Simulation summary

We ran RPBE on rescaled r2SCAN geometries on an unsupported 1.86-nm-thick nanosheet with (111) faces, made of cubic Cu in Fm3̄m (9 atomic layers, with 9 H atoms/nm² adsorbed in an ordered layer on the top face) (remark: not checked against measurements) and found that its [E(slab + n H) − E(slab) − (n/2) E(H₂)]/n without ZPE is -0.04 eV.